PBEsol+U predicts that Ti3WO8 (Cm) (-0.8% biaxial strain parallel to (001)) has a theoretical band gap of 0.0 eV. DFT (PBEsol) predicts that Sc2GeSiO7 (Cm) (+1.5% biaxial strain parallel to (001)) has a longest distance from Ge to its first shell of neighbours of 1.755 Å and a strain normal to the (001) plane of -1.551 %. GW (G₀W₀@LDA) predicts that ordered In0.5Al0.5P0.5As0.5 (Pmm2) (at a pressure of 1 GPa) has a theoretical smallest direct gap of 1.336 eV. In experiments on C (diamond, Fd-3m) at ambient pressure, the bulk modulus is 435 GPa. DFT (PBE) gives C (Fd-3m) (at 8 GPa) a bulk modulus of 464 GPa. DFT (PBEsol) predicts that AlGa2As3 (P3m1) (-2.25% biaxial strain parallel to (0001), zero out-of-plane strain) has a hole mass (harmonic mean over directions) of 0.145 m_e, an energy relative to the unstrained cell of 13.96 meV/atom and a mean in-plane stress, positive in tension of -4.447 GPa. DFT (PBEsol) gives TaSrNO2 (Ama2) a density of 8.092 g/cm³, a mean distance to the nearest neighbour of 2.112 Å, a lattice constant a of 8.002 Å, a lattice constant b of 8.133 Å, a lattice constant c of 7.936 Å and a shortest distance from Ta to another atom of 1.962 Å. DFT (PBE) gives ordered Hf0.75Ti0.25O2 (Pmm2) (remark: doubtful) a mean electron effective mass of 3.34 m_e. rev-vdW-DF2 predicts that VCrTe4 (P2/m) has a volume of 25 Å³/atom. Experiment gives ZnS (F-43m) a static permittivity of 8.3 (sphalerite, at 10^12 Hz). DFT (PBEsol) gives zinc-blende ZnS (F-43m) a static dielectric constant of 9. DFT-LDA gives Sc5PtSb3 (P63/mcm) (remark: doubtful: it includes the strain energy of another functional's geometry) a formation energy of -1.0 eV/atom. RPBE gives W3MoSi8 (P2/m) a density of states within about 0.4 eV of the Fermi level of 0.118 states/eV per atom. When AlAs (zinc blende, F-43m) is measured, the electron mass is 0.71 m_e (density-of-states). DFT-LDA predicts that SC16 aluminum arsenide (remark: doubtful: the gap is so narrow that the bands may be inverted) has a mean electron effective mass of 0.03 m_e.